Calculated properties

When CoNb15 (Cmmm, #65) (+1.6% uniaxial strain along [010]) is calculated with DFT (PBEsol), the V/N is 17.1 Å3/atom.

When Au2I4BrCl (Pm, #6) is calculated with DFT (PBEsol), the V/N is 34.9 Å3/atom.

When Al2LaSi2 (P-3m1, #164) is calculated with DFT (r2SCAN), the V/N is 21.7 Å3/atom.

We ran hybrid DFT (HSE06) on Al4Ag (R-3m, #166) (-2.4% uniaxial strain along [1-100]) and found that its V/N is 16.3 Å3/atom.